DFT results

Formula & Space group & Method & Theoretical band gap Eg [eV] \\
\hline
Pb3CdS2Se2 & R-3m & TPSS & 0.60 \\
K4NiP2S8 & P-1, no. 2 & GW (G0W0 from r2SCAN) & 2.93 \\